Simulation summary

initially bare Mo(100), after adsorbing 15.2 S per nm², removal of one surface atom as Mo(g), 0.79 nm² cell
functional: rev-vdW-DF2//r2SCAN+rVV10
remark: not checked against measurements; a rebuilt layer, which a real surface needn't reach; an upper bound; r2SCAN+rVV10's magnetism here may be an artefact
removal energy at the easiest site found, with any ligands taken from the surface: 7.84 eV

a-InGaZnO4 (cooling rate 3 K/ps), O atom (neighbours Zn at 1.92 Å (which has 4 O), In at 2.06 Å (6 O), In at 2.16 Å (6 O); 2.36 Å from the defect) at interstitial H (charge 0; as H on metal; nearest metals Zn at 1.7 Å, Ga at 2.1 Å, Ga at 2.6 Å, In at 2.9 Å and In at 3.3 Å)
functional: LAK on r2SCAN geometries
remark: a learned potential made the glass; the structure isn't a minimum in HSE06; this form is never the stable one in HSE06
¹⁷O a_iso: -53.0 MHz
principal ¹⁷O hyperfine coupling constant of smallest magnitude: -27.0 MHz
intermediate-magnitude principal value of the ¹⁷O hyperfine tensor: -28.0 MHz
largest-magnitude principal value of the ¹⁷O hyperfine tensor: -104 MHz

Zr6CuBi2 in P-62m, No. 189, after r2SCAN structural relaxation
functional: r2SCAN + Boltzmann transport with a constant mean free path
remark: this method missed its lab check; so anisotropic that a polycrystal's value can lie far from the mean
ordinary Hall coefficient R_0 at 295 K in a weak field parallel to a (negative for electron-like carriers): 0.750 ×10⁻¹⁰ m³/C
295 K low-field ordinary Hall coefficient (B along c, electrons negative, holes positive): 29.9 ×10⁻¹⁰ m³/C
direction-averaged ordinary low-field Hall coefficient R_H at 295 K (negative for electrons): 10.5 ×10⁻¹⁰ m³/C

quartz (silica) in P3221, No. 154, O–As complex (O_i–As_Si), charge 0, spin 1/2, about C1 symmetry, nucleus: O with 1 Si at 1.62 Å and 1 As at 1.78 Å, 2.2 Å from the atom with the most spin
functional: HSE06 hybrid DFT
¹⁷O principal hyperfine coupling constant (smallest in magnitude): 12.8 MHz
intermediate-magnitude principal value of the ¹⁷O hyperfine tensor: 13.7 MHz
largest-magnitude principal value of the ¹⁷O hyperfine tensor: -78.1 MHz
core spin-polarisation contribution to A_iso(¹⁷O): 24.9 MHz

a-In–Ga–Zn–O with cation ratio In:Ga:Zn = 1:1:4, O atom (bonded to 1 In and 3 Zn; 3.34 Å from the defect) at an O vacancy (charge +2; the missing O was bonded to 1 In and 3 Zn; nearest metals Zn at 2.4 Å, Zn at 2.4 Å, Zn at 2.4 Å, In at 2.6 Å and Zn at 3.1 Å)
functional: HSE06 on r2SCAN geometries
remark: such values missed their lab check; a learned potential made the glass; includes a lasting rearrangement of the glass
C_Q (e²qQ/h) of ¹⁷O: -2.70 MHz

a-In–Ga–Zn–O with cation ratio In:Ga:Zn = 4:2:3, O atom (neighbours Ga at 1.80 Å (which has 4 O), Ga at 1.84 Å (3 O), In at 2.21 Å (6 O); 2.9 Å from the defect) at an O vacancy (charge +1; the missing O was bonded to 1 In, 1 Ga and 2 Zn; nearest metals Ga at 1.9 Å, Zn at 2.2 Å, Zn at 2.2 Å, In at 2.9 Å and Ga at 3.2 Å)
functional: LAK on r2SCAN geometries
remark: not checked against measurements; a learned potential made the glass; this form is never the stable one in HSE06
¹⁷O a_iso: -31.9 MHz
principal ¹⁷O hyperfine coupling constant of smallest magnitude: -23.3 MHz
intermediate-magnitude principal value of the ¹⁷O hyperfine tensor: -23.5 MHz
largest-magnitude principal value of the ¹⁷O hyperfine tensor: -48.9 MHz

clean (001) surface of silicon with 2×1 periodicity, reaction H2S(g) → SH* + H* (dissociative adsorption) at neighbouring atoms of two dimers in one row (bare Si and bare Si), in-plane supercell area 2.36 nm²
functional: rev-vdW-DF2//r2SCAN+rVV10
remark: not checked against measurements
E_ads of the unreacted molecule (negative = bound): -0.59 eV
ΔE_rxn from the separated reactants to the product: -2.07 eV

Li2PtGa in F-43m
functional: LAK
remark: not checked against measurements
total Fermi surface area, summed over both spins: 35.6 Å⁻²
Fermi velocity averaged over the Fermi surface: 10.3 ×10⁵ m/s
density of states at the Fermi level: 0.322 states/(eV atom)

a-SiOₓ (x = 1.75, Si40O70 model), reaction Si-Si + H2O → Si-OH + H-Si of one molecule with one Si-Si bond, lowest value found among bonds of this type
functional: rev-vdW-DF2 on r2SCAN+rVV10 geometries
remark: barely checked against measurements; the glass is a bond-switching model; probably about 0.2 eV too low, to judge by coupled cluster on molecules
transition-state energy relative to the gas-phase molecule and pristine glass: 1.57 eV

MoO(NH)Cl3*-to-MoO(HCl)NCl2* conversion on Mo/N-terminated beta-Mo2N(001)
functional: rev-vdW-DF2
remark: this method puts whole depositions too far uphill
reaction energy E_rxn, non-interacting separate adsorbates: 1.44 eV

3C-silicon carbide in F-43m, No. 216, Cd-on-C substitution (Cd_C), 1 × 10^20 defects per cm^3, each with charge +1 and 3 unpaired electrons, no phonon scattering by free carriers
functional: r2SCAN + T-matrix and Boltzmann transport
remark: this method missed its lab check on dopants that give free carriers; the defect's scattering is probably a little low; leaves out scattering by the defect's spin or reorientation
mean defect-induced phonon scattering rate at 2 THz: 4.7 ns⁻¹
mean defect-induced phonon scattering rate at 3 THz: 570 ns⁻¹
mean defect-induced phonon scattering rate at 4 THz: 26 ns⁻¹
mean defect-induced phonon scattering rate at 6 THz: 42 ns⁻¹
mean defect-induced phonon scattering rate at 8 THz: 140 ns⁻¹
mean defect-induced phonon scattering rate at 12 THz: 140 ns⁻¹

dissociative electron attachment to gas-phase AsO yielding O⁻ and As
functional: CCSD(T)//ωB97X-D3(BJ)
remark: not checked against measurements
thermochemical threshold at 0 K: 3.44 eV

free pair of neutral selenium and gold atoms, screened-to-unscreened ratio of the internuclear potential, for the lowest state found
functional: scalar-relativistic r2SCAN
remark: not checked against measurements
screening function Φ(R = 0.35 Å): 0.0833
screening function Φ(R = 0.4 Å): 0.0655
screening function Φ(R = 0.45 Å): 0.0520
screening function Φ(R = 0.5 Å): 0.0412
screening function Φ(R = 0.6 Å): 0.0260
screening function Φ(R = 0.7 Å): 0.0173

amorphous In-Ga mixed oxide with a molar In-to-Ga ratio of 1:1, O atom (bonded to 4 In; 3.04 Å from the defect) at an O vacancy (charge +2; the missing O was bonded to 3 In; nearest metals In at 1.9 Å, In at 2.3 Å, In at 2.4 Å, In at 3.1 Å and Ga at 3.2 Å)
functional: LAK on r2SCAN geometries
remark: such values missed their lab check; a learned potential made the glass
C_Q (e²qQ/h) of ¹⁷O: 1.49 MHz

surface dissociation step CHOH* + * → COH* + H* on Ni/Si-terminated NiSi(111)
functional: optB88-vdW//rev-vdW-DF2
remark: the same calculation in rev-vdW-DF2 missed its lab check
activation energy from the adsorbed reactant: 1.00 eV

monoclinic (P21/c) ZrO2 with Sn on 12.5% of the cation sites, stress-free, one quasi-random Zr28Sn4O64 cell
functional: HSE06 hybrid DFT
remark: not checked against measurements
calculated bandgap (counting any defect levels): 5.1 eV

amorphous In-Ga-Zn oxide (In:Ga:Zn = 2:1:2), O atom (bonded to 3 In and 1 Zn; 3.19 Å from the defect) at an O vacancy (charge 0; the missing O was bonded to 2 In and 2 Zn; nearest metals In at 2.0 Å, In at 2.2 Å, Zn at 2.6 Å, Zn at 3.1 Å and In at 3.7 Å)
functional: LAK on r2SCAN geometries
remark: such values missed their lab check; a learned potential made the glass; it may ionize in a larger cell
C_Q (e²qQ/h) of ¹⁷O: -3.57 MHz

a-In–Ga–Zn–O with cation ratio In:Ga:Zn = 1:1:2, O atom (bonded to 2 In and 1 Ga; 3.72 Å from the defect) at interstitial H (charge -1; as a hydroxyl; nearest metals Zn at 2.3 Å, Zn at 2.4 Å, In at 2.5 Å, Ga at 2.6 Å and Ga at 2.8 Å)
functional: HSE06 on r2SCAN geometries
remark: such values missed their lab check; a learned potential made the glass; it may ionize in a larger cell; metals trap two of the electrons, and in HSE06 such forms are almost never as stable as charge +1
C_Q (e²qQ/h) of ¹⁷O: 5.50 MHz

amorphous In-Ga oxide (In:Ga = 1:2), Ga atom (bonded to 4 O; 3.23 Å from the defect) at an O vacancy (charge +2; the missing O was bonded to 4 In; nearest metals In at 2.0 Å, In at 2.2 Å, In at 2.5 Å, Ga at 3.2 Å and In at 3.5 Å)
functional: LAK on r2SCAN geometries
remark: such values missed their lab check; a learned potential made the glass; includes a lasting rearrangement of the glass
C_Q(⁷¹Ga): 3.2 MHz

amorphous In-Zn mixed oxide with a molar In-to-Zn ratio of 2:1, O atom (bonded to 3 In and 1 Zn at 2.03 to 2.23 Å), undefected host, quenched structure no. 2
functional: LAK on r2SCAN geometries
remark: such values missed their lab check; a learned potential made the glass
C_Q (e²qQ/h) of ¹⁷O: 2.84 MHz

gas-phase dissociative electron attachment e⁻ + In(vinyl) → In + C2H3⁻
functional: CCSD(T)//ωB97X-D3(BJ)
remark: not checked against measurements
thermochemical threshold at 0 K: 1.92 eV

surface dissociation step CH3CHCH* + * → CH2CHCH* + H* on Al/Ni-terminated NiAl(110)
functional: RPBE//rev-vdW-DF2
activation energy from the adsorbed reactant: 1.43 eV

monoclinic zirconia in P21/c, No. 14, vacancy–Cl complex (V_Zr–Cl_O), most stable configuration of each charge state
functional: DD-r2SCAN
remark: not checked against measurements
lowest eigenvalue of the elastic dipole tensor in charge state -1, with the Fermi level at the VBM (positive for lattice expansion): -2.6 eV
middle eigenvalue of the elastic dipole tensor, charge state -1, E_F at the valence band maximum (positive for lattice expansion): 3.2 eV
largest principal elastic dipole component, q = -1, Fermi level referenced to and set at the VBM (positive sign for lattice dilation): 7.8 eV

subsurface interstitial O under the Si-terminated TaSi2(10-12) surface, 1.0 O atoms/nm², most stable site up to 2.15 Å deep
functional: RPBE on rescaled rev-vdW-DF2 geometries
remark: the same calculation in rev-vdW-DF2 missed its lab check on pure metals
absorption energy (μ_O = E(H2O) − E(H2), gas-phase references, exothermic negative): 1.42 eV
energy referenced to oxygen adsorbed on the surface: 2.50 eV

near-interface Si dangling bond (back bonds: 2 Si, 1 O) in SiO2 on Si(001), 1.2 Å into the Si from interface 1, total charge 0, reaction: Si-H + H2O → Si-OH + H2
functional: RPBE
remark: one path at one site in one model; the products have a lower arrangement; not checked against measurements
activation energy for the reverse reaction, E_a,r: 1.01 eV
reaction energy: 0.49 eV

amorphous In-Ga-Zn oxide (In:Ga:Zn = 1:3:6), O atom (bonded to 1 In, 1 Ga and 2 Zn at 1.91 to 2.20 Å), defect-free, quenched sample 1
functional: r2SCAN with semicore states
remark: such values missed their lab check; a learned potential made the glass
C_Q (e²qQ/h) of ¹⁷O: 1.84 MHz

Hf0.5Zr0.5O2 (Pca2₁), +3% biaxial strain relative to the polar phase's (111) plane, lowest-energy orientation for this phase, one Hf16Zr16O64 SQS cell
functional: DFT-LDA
remark: not checked against measurements
shortest axis of the pseudocubic unit cell: 5.061 Å
length of the middle pseudocubic axis: 5.061 Å
pseudocubic long-axis length: 5.266 Å

rutile TiO2 supercell (8 formula units) with 1 Si substituting for Ti, (101)-oriented film fully strained on IrO2, P-1 symmetry, axes of the ideal rutile cell
functional: DFT-LDA
remark: the same calculation in PBEsol on the r2SCAN+rVV10 structure missed its lab check
optical relative permittivity parallel to a: 6.89
high-frequency dielectric constant along b: 6.70
high-frequency dielectric constant along c: 8.10

gas-phase reaction Hf(OMe)3(OSiMe3) → Hf(OMe)3 + OSiMe3
functional: a collision-limit estimate on r2SCAN-D4//PBE0-D3(BJ)
remark: not checked against measurements
maximum possible log10 k∞ at 200 °C, k∞ in s⁻¹: -38.6
maximum possible log10 k∞ at 300 °C, k∞ in s⁻¹: -28.1
maximum possible log10 k∞ at 400 °C, k∞ in s⁻¹: -20.7

(0001)-oriented beta-Si3N4 with surface concentrations of 6.0 NH2/nm2 and 6.0 NH/nm2, reaction N-H* + SiHCl3 → N-SiCl3* + H2 (first ligand exchange), A_cell = 1.50 nm²
functional: transition-state theory on rev-vdW-DF2//r2SCAN+rVV10
remark: r2SCAN+rVV10 missed its lab check on barriers
lg(r/s⁻¹) per vacant site for reaction from the gas phase at 100 °C and 1 Torr: -8.2
lg(r/s⁻¹) per vacant site for reaction from the gas phase at 200 °C and 1 Torr: -6.4
lg(r/s⁻¹) per vacant site for reaction from the gas phase at 300 °C and 1 Torr: -5.3
lg(r/s⁻¹) per vacant site for reaction from the gas phase at 400 °C and 1 Torr: -4.4
log10(k_f/s⁻¹) at 100 °C starting from the adsorbed pre-reaction complex: -3.1
log10(k_f/s⁻¹) at 200 °C starting from the adsorbed pre-reaction complex: 0.1

Al vacancy on Al-terminated L12 Al3Sc(110), non-reconstructed surface, lowest-γ termination
functional: r2SCAN meta-GGA
remark: not checked against measurements
effective formation energy E_f,eff at T = 300 °C, referenced to the stoichiometric bulk: 0.41 eV

YAG (Y3Al5O12) in Ia-3d, interstitial B
functional: r2SCAN meta-GGA
remark: this charge state isn't settled
net atomic charge of B from Bader analysis, defect charge state -1: -0.45 e